Task: estimate the SCAN+rVV10 result for Mg2PtAg (No. 123).
Answer: mean Fermi velocity 8.932 10⁵ m/s

Q: What does LDA give for InAlSn2 (P4/mmm) (remark: doubtful)?
A: The mean Fermi velocity is 10.83 10⁵ m/s.

Q: What does r²SCAN give for AuCu2Sn (No. 119) (remark: doubtful)?
A: The mean Fermi velocity is 9.584 10⁵ m/s.

Q: What does r²SCAN give for Ag3Al (Pmm2) (on the lattice of Ag3In) (remark: doubtful: the cells may differ in a second way, such as a distortion that only some of them made, so their differences needn't come from the stated change)?
A: The mean Fermi velocity is 9.390 10⁵ m/s, the Drude plasma energy (mean over directions) is 7.702 eV and the resistivity times mean free path, ρλ (mean over directions) is 10.23 10⁻¹⁶ Ω m².

Q: What does LDA give for MgSc2Ir (No. 123) (constrained to the MgSc2Ni lattice) (remark: doubtful)?
A: The mean Fermi velocity is 2.427 10⁵ m/s.

Q: What does HSE06 give for In2AuAg (No. 225) (remark: doubtful)?
A: The mean Fermi velocity is 13.65 10⁵ m/s.

Q: What does r²SCAN give for Cu2IrAg (No. 123) (remark: doubtful)?
A: The mean Fermi velocity is 4.881 10⁵ m/s.

Q: What does rSCAN give for Nb2PtPd (P4/mmm) (remark: doubtful)?
A: The mean Fermi velocity is 5.188 10⁵ m/s.